Calculated properties

Task: estimate the DFT (PBEsol) result for orthorhombic CrNb11 in Cmmm.
Answer: lowest optical phonon at the zone centre (negative if imaginary) 103.9 cm⁻¹